Computed values

Formula  System  Method  Remark  Result
Ge at an Zr site in a-Ni₅₀Zr₅₀  unweighted average over sites  PBEsol on r2SCAN geometries  not checked against measurements; a learned potential made the glass; some hops differ from the host atom's; only 1 site gave a value; sites were chosen for an easy hop of the host's atom  binding energy to a neighbouring Zr vacancy (positive if they attract) 0.06 eV
Sn at an Zr site in a-Ru₅₀Zr₅₀  unweighted average over sites  DFT-r2SCAN  not checked against measurements; a learned potential made the glass; only 1 site gave a value; sites were chosen for an easy hop of the host's atom  binding energy to a neighbouring Zr vacancy (positive if they attract) 0.20 eV; barrier to hop into a neighbouring Zr vacancy 0.31 eV
Ga at an Zr site in a-Zr₄₁Si₁₁N₄₈  unweighted average over sites  RPBE on r2SCAN geometries  not checked against measurements; a learned potential made the glass; some hops differ from the host atom's; sites were chosen for an easy hop of the host's atom  binding energy to a neighbouring Zr vacancy (positive if they attract) -0.04 eV; activation energy of the vacancy hop relative to Zr's own (barrier difference less binding) -0.89 eV